{"formula": "Cs2ZrO3", "sg": "Cmce", "xc": "r2SCAN+rVV10", "magnetization M [μB/atom]": 0.00}
{"formula": "chalcopyrite silver thioaluminate", "sg": "I-42d", "xc": "r2SCAN meta-GGA", "magnetization M [μB/atom]": 0.00}
{"formula": "Hg3Cd8MoTe8Se4", "sg": "Cm", "xc": "r2SCAN+rVV10", "remark": "the magnetic order is undecided", "magnetization M [μB/atom]": 0.17}
{"formula": "InAlP2", "sg": "I-42d", "xc": "HSE06 hybrid DFT", "magnetization M [μB/atom]": 0.00}